First-principles data

Compound	System	Method	Remark	Result
methylated amorphous SiO2 (a model of SiOCH), with 2.8 Si-CH3 and 1.4 OH per nm²	reaction O-H* + HfCp2Cl2 → O-Hf(C5H5)Cl2* + CpH (HfCp2Cl2 = dichlorobis(cyclopentadienyl)hafnium), 1.45 nm² cell, gas at 10 Pa	transition-state theory on ωB97M-V//r2SCAN+rVV10	r2SCAN+rVV10 missed its lab check on sticking probabilities; a lower path may exist; one patch of a glass that a learned potential made; the slab may have a lower form; with estimated vibrations	log10 of the surface reaction rate constant relative to the adsorbed state, k in s⁻¹, T = 250 °C -0.9
clean (0001) surface of ruthenium	reaction [C5H9O2]* + Hf(NMe2)4 → NMe2* + [C5H9O2]Hf(NMe2)3* (Hf(NMe2)4 = tetrakis(dimethylamido)hafnium) at a full inhibitor layer of pivalic acid (bound by tBuCOOH → C5H9O2* + ½ H2; 3.8 per nm²), 1.57 nm² cell, gas at 10 Pa	transition-state theory on rev-vdW-DF2//r2SCAN+rVV10	not checked against measurements; with estimated vibrations	log10 of the surface reaction rate constant relative to the adsorbed state, k in s⁻¹, T = 250 °C -14.5
clean (111) surface of copper	reaction Ru(tmm)(CO)3 → Ru(CO)3* + tmm* (Ru(tmm)(CO)3 = tricarbonyl(trimethylenemethane)ruthenium) at a full inhibitor layer of benzotriazole (bound by benzotriazole → C6H4N3* + ½ H2; 4.7 per nm²), 1.48 nm² cell, gas at 10 Pa	transition-state theory on rev-vdW-DF2//r2SCAN+rVV10	not checked against measurements; a surface atom is drawn up, over an unknown barrier; from a constrained structure, not a true saddle; its electronic state is in doubt; with estimated vibrations	log10 of the surface reaction rate constant relative to the adsorbed state, k in s⁻¹, T = 250 °C -21.9
amorphous HfO₂ surface bearing 6.7 OH groups per nm²	reaction O-H* + HfCp(OMe)3 → O-Hf(OMe)3* + CpH (HfCp(OMe)3 = (cyclopentadienyl)trimethoxohafnium) at a full inhibitor layer of bis(dimethylamino)dimethylsilane (bound by SiMe2(NMe2)2 + H* → SiC4H12N* + C2H7N; 1.7 per nm²), 1.19 nm² cell, gas at 10 Pa	transition-state theory on HSE06-D3(BJ)//r2SCAN+rVV10	not checked against measurements; one patch of a glass that a learned potential made; with estimated vibrations	log10 of the surface reaction rate constant relative to the adsorbed state, k in s⁻¹, T = 250 °C -3.7
clean (110) surface of tungsten	reaction [CH2O]* + Hf(NEtMe)4 → NEtMe* + [CH2O]Hf(NEtMe)3* (Hf(NEtMe)4 = tetrakis(ethylmethylamido)hafnium) at a full inhibitor layer of trimethoxy(propyl)silane (bound by Si(nPr)(OMe)3 → SiC5H13O2* + CH2O* + ½ H2; 2.0 per nm²), 1.48 nm² cell, gas at 10 Pa	transition-state theory on rev-vdW-DF2//r2SCAN+rVV10	not checked against measurements; other bonds change too; with estimated vibrations	log10 of the surface reaction rate constant relative to the adsorbed state, k in s⁻¹, T = 250 °C -12.3
native oxide of molybdenum, modeled as amorphous MoO₃ with 4.1 OH per nm²	reaction [C4H9S]* + MoO2Cl2 → Cl* + [C4H9S]MoO2Cl at a full inhibitor layer of butanethiol (bound by BuSH + OH* → C4H9S* + H2O; 4.1 per nm²), less one molecule per cell,, 1.46 nm² cell, gas at 10 Pa	transition-state theory on rev-vdW-DF2//r2SCAN+rVV10	not checked against measurements; from a constrained structure, not a true saddle; one patch of a glass that a learned potential made; with estimated vibrations	log10 of the surface reaction rate constant relative to the adsorbed state, k in s⁻¹, T = 400 °C 4.0
clean (110) surface of molybdenum	reaction MoCl5 → MoCl4* + Cl* at a full inhibitor layer of 1,3-dimethylimidazol-2-ylidene (bound by IMe → C5H7N2* + ½ H2; 2.6 per nm²), less one molecule per cell,, 1.54 nm² cell, gas at 10 Pa	transition-state theory on optB88-vdW//r2SCAN+rVV10	not checked against measurements; with estimated vibrations	log10 of the surface reaction rate constant relative to the adsorbed state, k in s⁻¹, T = 400 °C 12.5
amorphous Al₂O₃ surface bearing 7.2 OH groups per nm²	reaction MoCl5 → MoCl4* + Cl* at a full inhibitor layer of (dimethylamino)dimethyl(octyl)silane (bound by SiMe2(nOct)(NMe2) + H* → SiC10H23* + C2H7N; 2.7 per nm²), less one molecule per cell,, 1.11 nm² cell, gas at 10 Pa	transition-state theory on HSE06-D3(BJ)//r2SCAN+rVV10	not checked against measurements; energies may be too low, as the slab itself rearranged; from a constrained structure, not a true saddle; one patch of a glass that a learned potential made; the slab has a lower form; the top may be a constrained point on the way into the layer; with estimated vibrations	log10 of the surface reaction rate constant relative to the adsorbed state, k in s⁻¹, T = 400 °C 9.1
pristine (100) surface of TiN	reaction aniline → NHPh* + H* (by N-H scission, with the H going to the surface's N), 1.16 nm² cell, gas at 10 Pa	transition-state theory on optB88-vdW//r2SCAN+rVV10	r2SCAN+rVV10 missed its lab check on sticking probabilities; with estimated vibrations	log10 of the surface reaction rate constant relative to the adsorbed state, k in s⁻¹, T = 250 °C 5.3
bare C54 TiSi₂(001) surface	reaction [C6H6N]* + Hf(NMe2)4 → NMe2* + [C6H6N]Hf(NMe2)3 (Hf(NMe2)4 = tetrakis(dimethylamido)hafnium) at a full inhibitor layer of aniline (bound by aniline → C6H6N* + H*; 4.5 per nm²), 1.57 nm² cell, gas at 10 Pa	transition-state theory on optB88-vdW//r2SCAN+rVV10	not checked against measurements; a surface atom is drawn up, over an unknown barrier; an inhibitor lifts off the surface, over an unknown barrier; from a constrained structure, not a true saddle; the slab has a lower form; with estimated vibrations	log10 of the surface reaction rate constant relative to the adsorbed state, k in s⁻¹, T = 250 °C -33.4
beta-Si₃N₄ (0001) with 6.0 OH and 6.0 NH groups per nm²	reaction O-H* + Ru(PhEt)(Et-chd) → O-Ru(Et-chd)(PhEt·H)* (Ru(PhEt)(Et-chd) = (1-ethyl-1,4-cyclohexadiene)(ethylbenzene)ruthenium), 1.50 nm² cell, gas at 10 Pa	transition-state theory on rev-vdW-DF2//r2SCAN+rVV10	this method missed its lab check on sticking probabilities; a lower path may exist; the slab has a lower form; with estimated vibrations	log10 of the surface reaction rate constant relative to the adsorbed state, k in s⁻¹, T = 250 °C 0.9
a-Ta₂O₅ (4.7 OH nm⁻²) with coadsorbed MoCl₄* + Cl* from MoCl₅ (one surface O abstracted by Mo in the relaxed structure)	reaction MoOCl4* + H2 → MoHCl4(OH)*, 1.27 nm² cell, gas at 10 Pa	transition-state theory on ωB97M-V//r2SCAN+rVV10	not checked against measurements; a higher saddle may lie on the way; one patch of a glass that a learned potential made; the precursor's own reaction is doubtful; the reference surface relaxed to a lower form; the slab has a lower form; with estimated vibrations	log10 of the surface reaction rate constant relative to the adsorbed state, k in s⁻¹, T = 250 °C -9.9
H-capped silicon (100)-(2×1) surface, one H on each atom of the dimers	reaction Si-H* + EtOH → Si-OEt* + H2 (EtOH = ethanol), 1.18 nm² cell, gas at 10 Pa	transition-state theory on rev-vdW-DF2//r2SCAN+rVV10	this method missed its lab check on sticking probabilities; with estimated vibrations	log10 of the surface reaction rate constant relative to the adsorbed state, k in s⁻¹, T = 250 °C -0.1